Calculated properties

Calculations on trigonal TaNbCN [P3m1] with DFT (PBEsol) yield a unit cell dimension a of 3.234 Å and a lattice constant c of 5.871 Å.

With DFT (PBEsol), we obtain for orthorhombic ordered Ga0.5Al0.5P [Pmc2_1] a unit cell dimension a of 3.848 Å, a cell parameter along the b axis of 6.661 Å and a lattice constant c of 6.334 Å.

Calculations on Ti4TaNbMoAl9 [Pmmm] with DFT (LDA) yield a mean atomic volume of 15 A^3/atom.

Calculations on a (101) film of TiO2 (about 10 Å thick, with Se for the outermost O) with DFT (PBE) yield an E_vac − E_VBM of 6.3 eV.

Calculations on a (100) slab of orthorhombic ordered In0.5Al0.5N [Pna2_1] (8.6 Å slab) with PET-OMAD-S (machine-learned potential) yield a surface energy σ of 1.7 J/m^2.

With DFT (r2SCAN), we obtain for a (10-10) slab of wurtzite InSb [P6_3mc] (12.0 Å slab) an E_vac − E_VBM of 4.7 eV. In the lab, InSb (F-43m) shows an ionisation energy of 4.8 eV (photoemission threshold).

Calculations on the neutral oxygen self-interstitial (O_i) in rhombohedral Ag5O6I [R-3c] (24-site supercell) with DFT (LDA) yield a total spin moment m_s of the cell of 2.097 μB and a maximum local spin moment of 0.577 μB.

With PET-OMat-S (machine-learned potential), we obtain for neutral antisite antimony on the bismuth sublattice (Sb_Bi) in monoclinic BiSbO4 (vs. pure elements, 36 atoms/cell) a defect formation energy of -0.1 eV.

Calculations on orthorhombic FeNiB2 [Pmc2_1] with DFT (r2SCAN) yield a density of states N(E) averaged over approximately E_F ± 0.4 eV of 0.354 states/eV per atom.

Calculations on neutral antisite gallium on the copper sublattice (Ga_Cu) (site 1 of 2) in hexagonal Cu6GaSn [P-6m2] (vs. pure elements, 24 atoms/cell) with PET-OMAD-S (machine-learned potential) yield a defect formation energy of 0.1 eV.

With DFT (PBEsol), we obtain for a (010) slab of orthorhombic ordered Hf0.5Ti1.5N [Amm2] (3.5 Å slab) a surface energy σ of 2.4 J/m^2.

Calculations on tetragonal ZnAlGaSe4 [I-4] with MACE-MPA-0 (machine-learned potential) yield a K_0 of 42 GPa.

Calculations on the (110) surface of KH [Fm-3m] (11.9 Å film) with vdW-DF-C09 yield a surface energy σ of 0.4 J/m^2.

With EAM (force field), we obtain for tetragonal Fe5Co4Ni [P4/mmm] a mean atomic volume of 11 A^3/atom.

With DFT (PBEsol), we obtain for a (001) slab of hessite (Ag2Te) (15.2 Å slab) a vacuum work function of 4.2 eV.

Calculations on orthorhombic TiNbB4 [Immm] with DFT (PBEsol) yield a mean atomic volume of 9 A^3/atom.